Calculated properties

Compound; Symmetry; Method; Ni spin moment magnitude (with SOC) [μB]
tetragonal Pt₂RuNi; I4/mmm, tetragonal; r2SCAN; 0.61